Simulation summary

DFT (PBEsol) gives NaPd2In (I4/mmm) a phonon-limited resistivity along the most conductive direction at 300 K of 2.77 μΩ-cm, a resistivity anisotropy ρ_max/ρ_min of 2.35, a Ziman resistivity ρe-ph at T = 77 K of 0.90 μΩ-cm, a phonon-limited (1/ρ)(dρ/dT) at T = 300 K of 0.346 % per K, an electron momentum relaxation time at 300 K (Drude model) of 26.9 fs and a plasma frequency (PBEsol) of 6.36 eV.
r2SCAN meta-GGA gives bismuth thorium telluride (BiThTe) (#129) a phonon-limited resistivity along the most conductive direction at 300 K of 15.91 μΩ-cm, a resistivity anisotropy ρ_max/ρ_min of 16.68, a r2SCAN electron-phonon resistivity at 77 K in the Ziman approximation of 5.01 μΩ-cm, a temperature coefficient of the phonon-limited resistivity at 300 K in r2SCAN of 0.34 % per K, an electron transport lifetime τtr at 300 K (Drude model, r2SCAN) of 11.8 fs and a ħω_p (r²SCAN) of 4.24 eV.
DFT (PBEsol) predicts that ZrNi2Pt (I4/mmm) has a phonon-limited resistivity along the most conductive direction at 300 K of 14.22 μΩ-cm, a resistivity anisotropy ρ_max/ρ_min of 1.56, a Ziman resistivity ρe-ph at T = 77 K of 3.00 μΩ-cm, a phonon-limited (1/ρ)(dρ/dT) at T = 300 K of 0.36 % per K, an electron momentum relaxation time at 300 K (Drude model) of 20.3 fs and a plasma frequency (PBEsol) of 3.59 eV.
DFT (PBEsol) gives cubic Laves phase NaPt2 a phonon-limited resistivity along the most conductive direction at 300 K of 11.58 μΩ-cm, a resistivity anisotropy ρ_max/ρ_min of 1.00, a Ziman resistivity ρe-ph at T = 77 K of 2.24 μΩ-cm, a phonon-limited (1/ρ)(dρ/dT) at T = 300 K of 0.35 % per K, an electron momentum relaxation time at 300 K (Drude model) of 14.6 fs and a plasma frequency (PBEsol) of 5.39 eV.
DFT (PBEsol) predicts that Hf2BN (#166) has a phonon-limited resistivity along the most conductive direction at 300 K of 16.95 μΩ-cm, a resistivity anisotropy ρ_max/ρ_min of 1.81, a Ziman resistivity ρe-ph at T = 77 K of 1.96 μΩ-cm, a phonon-limited (1/ρ)(dρ/dT) at T = 300 K of 0.46 % per K, an electron momentum relaxation time at 300 K (Drude model) of 20.3 fs and a plasma frequency (PBEsol) of 3.48 eV.
r2SCAN meta-GGA predicts that niobium telluride (Nb2Te) (#129) has a phonon-limited resistivity along the most conductive direction at 300 K of 132.34 μΩ-cm.
DFT (PBEsol) gives lithium palladium hydride (Li4PdH4) (#139) a phonon-limited resistivity along the most conductive direction at 300 K of 16.30 μΩ-cm, a resistivity anisotropy ρ_max/ρ_min of 196.59, a Ziman resistivity ρe-ph at T = 77 K of 1.87 μΩ-cm, a phonon-limited (1/ρ)(dρ/dT) at T = 300 K of 0.565 % per K, an electron momentum relaxation time at 300 K (Drude model) of 43.5 fs and a plasma frequency (PBEsol) of 2.15 eV.
DFT (PBEsol) predicts that actinium aluminum silicide (AcAl2Si2) (#164) has a phonon-limited resistivity along the most conductive direction at 300 K of 13.42 μΩ-cm, a resistivity anisotropy ρ_max/ρ_min of 4.59, a Ziman resistivity ρe-ph at T = 77 K of 2.57 μΩ-cm, a phonon-limited (1/ρ)(dρ/dT) at T = 300 K of 0.38 % per K, an electron momentum relaxation time at 300 K (Drude model) of 13.5 fs and a plasma frequency (PBEsol) of 4.47 eV.
DFT (PBEsol) gives LaAlSi2 (P-3m1) a phonon-limited resistivity along the most conductive direction at 300 K of 18.44 μΩ-cm, a resistivity anisotropy ρ_max/ρ_min of 6.74, a square-wire resistivity ρ (w = 8 nm, T = 300 K) of 34.6 μΩ-cm and a phonon-limited resistivity–density product at 300 K of 109.2 μΩ cm g/cm³.
DFT (PBEsol) gives TaV2 Laves phase (#227) a phonon-limited resistivity along the most conductive direction at 300 K of 80.26 μΩ-cm, a resistivity anisotropy ρ_max/ρ_min of 1.00, a Ziman resistivity ρe-ph at T = 77 K of 9.74 μΩ-cm, a phonon-limited (1/ρ)(dρ/dT) at T = 300 K of 0.38 % per K, an electron momentum relaxation time at 300 K (Drude model) of 5.0 fs and a plasma frequency (PBEsol) of 3.49 eV.
r2SCAN meta-GGA predicts that CrB-type CaSi has a phonon-limited resistivity along the most conductive direction at 300 K of 23.73 μΩ-cm, a resistivity anisotropy ρ_max/ρ_min of 2.90, a r2SCAN electron-phonon resistivity at 77 K in the Ziman approximation of 3.75 μΩ-cm, a temperature coefficient of the phonon-limited resistivity at 300 K in r2SCAN of 0.39 % per K, an electron transport lifetime τtr at 300 K (Drude model, r2SCAN) of 18.2 fs and a ħω_p (r²SCAN) of 2.70 eV.
r2SCAN meta-GGA predicts that ScPtZn intermetallic (#63) has a phonon-limited resistivity along the most conductive direction at 300 K of 9.08 μΩ-cm, a resistivity anisotropy ρ_max/ρ_min of 2.66, a r2SCAN electron-phonon resistivity at 77 K in the Ziman approximation of 2.47 μΩ-cm, a temperature coefficient of the phonon-limited resistivity at 300 K in r2SCAN of 0.359 % per K, an electron transport lifetime τtr at 300 K (Drude model, r2SCAN) of 13.6 fs and a ħω_p (r²SCAN) of 4.96 eV.
r2SCAN meta-GGA predicts that stumpflite (PtSb) has a phonon-limited resistivity along the most conductive direction at 300 K of 17.16 μΩ-cm, a resistivity anisotropy ρ_max/ρ_min of 1.23, a r2SCAN electron-phonon resistivity at 77 K in the Ziman approximation of 3.98 μΩ-cm, a temperature coefficient of the phonon-limited resistivity at 300 K in r2SCAN of 0.342 % per K, an electron transport lifetime τtr at 300 K (Drude model, r2SCAN) of 6.3 fs and a ħω_p (r²SCAN) of 6.51 eV.
DFT (PBEsol) gives magnesium cobalt silicide (MgCoSi) (#129) a phonon-limited resistivity along the most conductive direction at 300 K of 11.03 μΩ-cm, a resistivity anisotropy ρ_max/ρ_min of 1.17, a Ziman resistivity ρe-ph at T = 77 K of 1.38 μΩ-cm, a phonon-limited (1/ρ)(dρ/dT) at T = 300 K of 0.39 % per K, an electron momentum relaxation time at 300 K (Drude model) of 16.7 fs and a plasma frequency (PBEsol) of 4.89 eV.
DFT (PBEsol) gives alpha-MoSi2 a phonon-limited resistivity along the most conductive direction at 300 K of 11.62 μΩ-cm, a resistivity anisotropy ρ_max/ρ_min of 1.43 and a square-wire resistivity ρ (w = 8 nm, T = 300 K) of 23.3 μΩ-cm.
r2SCAN meta-GGA gives Li3IrPd2 intermetallic (#187) a phonon-limited resistivity along the most conductive direction at 300 K of 3.86 μΩ-cm, a resistivity anisotropy ρ_max/ρ_min of 43.91, a r2SCAN electron-phonon resistivity at 77 K in the Ziman approximation of 1.04 μΩ-cm, a temperature coefficient of the phonon-limited resistivity at 300 K in r2SCAN of 0.35 % per K, an electron transport lifetime τtr at 300 K (Drude model, r2SCAN) of 21.0 fs and a ħω_p (r²SCAN) of 6.38 eV.
r2SCAN meta-GGA predicts that LaPd2Al3 intermetallic (#191) has a phonon-limited resistivity along the most conductive direction at 300 K of 14.36 μΩ-cm.
r2SCAN meta-GGA gives lead tantalum sulfide (PbTaS2) (#194) a phonon-limited resistivity along the most conductive direction at 300 K of 16.06 μΩ-cm.
DFT (PBEsol) predicts that zirconium ruthenium telluride (Zr6RuTe2) (#189) has a phonon-limited resistivity along the most conductive direction at 300 K of 26.30 μΩ-cm, a resistivity anisotropy ρ_max/ρ_min of 4.68, a Ziman resistivity ρe-ph at T = 77 K of 9.67 μΩ-cm, a phonon-limited (1/ρ)(dρ/dT) at T = 300 K of 0.35 % per K, an electron momentum relaxation time at 300 K (Drude model) of 7.4 fs and a plasma frequency (PBEsol) of 3.45 eV.
DFT (PBEsol) predicts that Zr2SiAsTe2 (#115) has a phonon-limited resistivity along the most conductive direction at 300 K of 12.98 μΩ-cm, a resistivity anisotropy ρ_max/ρ_min of 7.04, a Ziman resistivity ρe-ph at T = 77 K of 2.42 μΩ-cm, a phonon-limited (1/ρ)(dρ/dT) at T = 300 K of 0.379 % per K, an electron momentum relaxation time at 300 K (Drude model) of 19.0 fs and a plasma frequency (PBEsol) of 3.76 eV.
DFT (PBEsol) predicts that titanium phosphide (TiP) (#194) has a phonon-limited resistivity along the most conductive direction at 300 K of 21.95 μΩ-cm, a resistivity anisotropy ρ_max/ρ_min of 1.23, a Ziman resistivity ρe-ph at T = 77 K of 1.75 μΩ-cm, a phonon-limited (1/ρ)(dρ/dT) at T = 300 K of 0.42 % per K, an electron momentum relaxation time at 300 K (Drude model) of 25.5 fs and a plasma frequency (PBEsol) of 2.86 eV.
DFT (PBEsol) gives ytterbium rhodium phosphide (YbRh2P2) (#139) a phonon-limited resistivity along the most conductive direction at 300 K of 11.44 μΩ-cm, a resistivity anisotropy ρ_max/ρ_min of 2.65 and a square-wire resistivity ρ (w = 8 nm, T = 300 K) of 21.3 μΩ-cm.
r2SCAN meta-GGA predicts that scandium zirconium nitride (Sc2ZrN3) (#129) has a phonon-limited resistivity along the most conductive direction at 300 K of 17.76 μΩ-cm, a resistivity anisotropy ρ_max/ρ_min of 1.57, a r2SCAN electron-phonon resistivity at 77 K in the Ziman approximation of 1.32 μΩ-cm, a temperature coefficient of the phonon-limited resistivity at 300 K in r2SCAN of 0.463 % per K, an electron transport lifetime τtr at 300 K (Drude model, r2SCAN) of 10.2 fs and a ħω_p (r²SCAN) of 4.87 eV.
r2SCAN meta-GGA predicts that titanium technetium arsenide (TiTcAs2) (#26) has a phonon-limited resistivity along the most conductive direction at 300 K of 91.53 μΩ-cm.
r2SCAN meta-GGA predicts that HfGeS (#129) has a phonon-limited resistivity along the most conductive direction at 300 K of 14.84 μΩ-cm, a resistivity anisotropy ρ_max/ρ_min of 10.77, a r2SCAN electron-phonon resistivity at 77 K in the Ziman approximation of 2.83 μΩ-cm, a temperature coefficient of the phonon-limited resistivity at 300 K in r2SCAN of 0.37 % per K, an electron transport lifetime τtr at 300 K (Drude model, r2SCAN) of 24.0 fs and a ħω_p (r²SCAN) of 3.10 eV.
r2SCAN meta-GGA predicts that BaRu2P2 (I4/mmm) has a phonon-limited resistivity along the most conductive direction at 300 K of 18.32 μΩ-cm, a resistivity anisotropy ρ_max/ρ_min of 1.65, a r2SCAN electron-phonon resistivity at 77 K in the Ziman approximation of 2.85 μΩ-cm, a temperature coefficient of the phonon-limited resistivity at 300 K in r2SCAN of 0.39 % per K, an electron transport lifetime τtr at 300 K (Drude model, r2SCAN) of 20.7 fs and a ħω_p (r²SCAN) of 3.35 eV.
DFT (PBEsol) gives CrB-type YSi a phonon-limited resistivity along the most conductive direction at 300 K of 11.29 μΩ-cm, a resistivity anisotropy ρ_max/ρ_min of 5.95 and a square-wire resistivity ρ (w = 8 nm, T = 300 K) of 16.6 μΩ-cm.
r2SCAN meta-GGA predicts that IrTe2 (P-3m1) has a phonon-limited resistivity along the most conductive direction at 300 K of 37.63 μΩ-cm.
r2SCAN meta-GGA predicts that lanthanum ruthenium silicide (LaRuSi) (#129) has a phonon-limited resistivity along the most conductive direction at 300 K of 44.62 μΩ-cm.
r2SCAN meta-GGA predicts that strontium gold silicide (SrAuSi) (#187) has a phonon-limited resistivity along the most conductive direction at 300 K of 16.49 μΩ-cm, a resistivity anisotropy ρ_max/ρ_min of 5.86, a r2SCAN electron-phonon resistivity at 77 K in the Ziman approximation of 3.69 μΩ-cm, a temperature coefficient of the phonon-limited resistivity at 300 K in r2SCAN of 0.364 % per K, an electron transport lifetime τtr at 300 K (Drude model, r2SCAN) of 8.5 fs and a ħω_p (r²SCAN) of 5.01 eV.
DFT (PBEsol) predicts that NbGaAl2 intermetallic (#139) has a phonon-limited resistivity along the most conductive direction at 300 K of 15.07 μΩ-cm, a resistivity anisotropy ρ_max/ρ_min of 1.16, a Ziman resistivity ρe-ph at T = 77 K of 1.52 μΩ-cm, a phonon-limited (1/ρ)(dρ/dT) at T = 300 K of 0.40 % per K, an electron momentum relaxation time at 300 K (Drude model) of 73.4 fs and a plasma frequency (PBEsol) of 2.05 eV.
DFT (PBEsol) predicts that YSn (Cmcm) has a phonon-limited resistivity along the most conductive direction at 300 K of 14.53 μΩ-cm, a resistivity anisotropy ρ_max/ρ_min of 4.91 and a square-wire resistivity ρ (w = 8 nm, T = 300 K) of 22.3 μΩ-cm.